Calculations on FeZr2S4 in Cm, monoclinic with r2SCAN yield a Fe a-axis RMS displacement at 298 K of 0.079 Å, an rms displacement of Fe along the b axis at 298 K of 0.081 Å, an rms displacement of Fe along c at 298 K of 0.086 Å, a Zr a-axis RMS displacement at 298 K of 0.083 Å, an rms displacement of Zr along the b axis at 298 K of 0.075 Å and an rms displacement of Zr along c at 298 K of 0.077 Å.